First-principles data

crystal & symmetry & case & method & remark & result \\
\hline
V₅Pd₂ & I4/mmm, #139 & - & r²SCAN & - & mass per unit volume 8.050 g/cc; avg. NN distance rNN 2.574 angstrom; unit-cell parameter a 2.985 angstrom; c 21.65 angstrom; V-site bond distance averaged over the first neighbor shell 2.740 angstrom \\
Ge₂Bi₂S₅ & P-3m1, #164 & - & r²SCAN+rVV10 & - & unit-cell parameter a 3.924 angstrom; c 15.64 angstrom; mass per unit volume 5.762 g/cc; avg. NN distance rNN 2.712 angstrom; smallest first-neighbour distance of germanium 2.713 angstrom; longest Ge–neighbour distance in the first coordination sphere 2.727 angstrom \\
Mn₂CuSnS₄ & I-42m, #121 & keeping the Mn₂AgSnS₄ lattice & r²SCAN & - & average DOS within approximately ±0.2 eV of the Fermi level 0.461 states/eV per atom; highest spin moment of any atom 4.194 μ_B \\
In₂Sb₂B₃N₇ & Imm2, #44 & - & PET-OMat-S (machine-learned potential) & - & lowest optical phonon frequency at Γ (imaginary shown as negative) -34.48 1/cm \\
AgAuZnSiSe₄ & I-4, #82 & - & evGW0@r²SCAN & - & computed band-gap energy 0.98 eV \\
Lu2IrCo & P4/mmm & - & LDA & - & volume per atom 16.9 A^3/atom \\
C₁₇H₁₀N₅O₈Te₄ & P-1, #2 & - & r²SCAN+D3(BJ) & - & volume per atom 12.8 A^3/atom \\
SmMn₂Sn₂ & I4/mmm, #139 & keeping the SmMn₂Ge₂ lattice & HISS & - & average DOS within approximately ±0.2 eV of the Fermi level 0.203 states/eV per atom; spin polarization P close to the Fermi level -20.08 %; highest spin moment of any atom 5.060 μ_B \\
Sr₂Au₃Ag₄ & Fmmm, #69 & ε_[001] = -1.5%, uniaxial & PBEsol & - & average DOS within approximately ±0.2 eV of the Fermi level 0.331 states/eV per atom; total energy per atom referenced to zero strain 1.479 meV atom⁻¹; uniaxial stress (+ tensile, − compressive) -1.594 GPa \\
C₂H₇N₃O₂ & P-1, #2 & 4 GPa & HSE06+D3(BJ) & - & computed direct band gap 5.036 eV; hole eff. mass (directional harmonic avg.) 2.711 m_e \\
A15 Nb₃Ge & Pm-3n, #223 & - & r²SCAN & - & average DOS within approximately ±0.2 eV of the Fermi level 1.359 states/eV per atom \\
Mo₂Al₃ & I4/mmm, #139 & - & HISS & - & average DOS within approximately ±0.2 eV of the Fermi level 0.257 states/eV per atom \\
SrCaRu₂O₆ & P4/mmm, #123 & keeping the SrCaSn₂O₆ lattice & WC & - & magnetization M 0.41 μB per atom \\
BaZrPd₂Sb₂ & P-3m1, #164 & (0001) in-plane biaxial strain of -3% & PBEsol+DMFT & - & largest screened d-shell local moment in the paramagnetic phase 0.021 μ_B; largest instantaneous d-shell magnetic moment 0.695 μ_B; effective mass enhancement 1.007 \\
Rh2CuGe & Fm-3m & - & r²SCAN & - & formation energy per atom -0.39 eV atom⁻¹ \\
PbGeS₂O₈ & R-3m, #166 & - & r²SCAN0 & - & computed direct band gap 5.504 eV \\
Hf₃Co₄Al & R-3m, #166 & - & rev-vdW-DF2 & - & average DOS within approximately ±0.2 eV of the Fermi level 0.591 states/eV per atom; spin polarization P close to the Fermi level 8.55 %; highest spin moment of any atom 0.885 μ_B \\
Sn₂Ta₂O₇ & C2/m, #12 & (001) in-plane biaxial strain of +1% & HSE06 & - & computed band-gap energy 2.68 eV \\
Ni₂PtAl₃ & P3m1, #156 & - & mBEEF & - & average DOS within approximately ±0.2 eV of the Fermi level 0.460 states/eV per atom \\
CuCN & P6mm, #183 & - & PBEsol+D3(BJ) & doubtful: it relaxed to a cell whose proportions differ from the given one's by over 8% & hole eff. mass (directional harmonic avg.) 1.946 m_e \\
SrFeSn₂Ge & I4mm, #107 & - & PBEsol & - & transverse sound velocity vt of the polycrystalline aggregate 1.953 km s⁻¹; θD from the mean sound velocity 231.4 K \\
Ga₃Al₂P₄Sb & R3m, #160 & (11-20) in-plane biaxial strain of -0.75% & PBEsol & - & total energy per atom referenced to zero strain 1.071 meV atom⁻¹; average in-plane normal stress (+ tensile, − compressive) -1.075 GPa \\
Nb₄Al₃ & I4/mmm, #139 & - & PET-OMat-S (machine-learned potential) & - & formation energy per atom -0.16 eV atom⁻¹ \\
TiAg₆Al₅ & Cmmm, #65 & - & WC & - & average DOS within approximately ±0.4 eV of the Fermi level 0.451 states/eV per atom \\
ReCo₂Ge & Fm-3m, #225 & keeping the MnCo₂Ge lattice & SCAN & - & average DOS within approximately ±0.2 eV of the Fermi level 0.579 states/eV per atom; average band velocity magnitude at EF 3.770 10⁵ m/s; spin polarization P close to the Fermi level 0.51 %; highest spin moment of any atom 1.606 μ_B \\
KRb₂Ag₃O₆ & C2/m, #12 & - & r²SCAN & doubtful & hole eff. mass (directional harmonic avg.) 1.683 m_e \\
InGaB₂As₄ & P1, #1 & (001) in-plane biaxial strain of +0.75% & r²SCAN & - & total energy per atom referenced to zero strain 1.089 meV atom⁻¹; average in-plane normal stress (+ tensile, − compressive) 1.209 GPa \\
Ni2AgCu6Sn3 & Imm2 & at 5 GPa & r²SCAN & - & longest Ag–neighbour distance in the first coordination sphere 2.763 angstrom; volumetric strain -3.386 % \\
Co₃CuIn₂ & P3m1, #156 & - & SevenNet-0 (machine-learned potential) & - & elastic constant C44 38.17 GPa; νH 0.384; speed of sound (longitudinal, polycrystalline) 4.688 km s⁻¹; transverse sound velocity vt of the polycrystalline aggregate 2.035 km s⁻¹; θD from the mean sound velocity 278.3 K \\
Cd5PbS3Se3 & P3m1 & - & r²SCAN & - & volume per atom 28.7 A^3/atom \\
ZrPdGe₂ & P4/nmm, #129 & - & r²SCAN & - & volume per atom 17.3 A^3/atom \\
In₂Ga₃P₄Sb & R3m, #160 & - & PET-OMat-S (machine-learned potential) & - & volume per atom 24.9 A^3/atom \\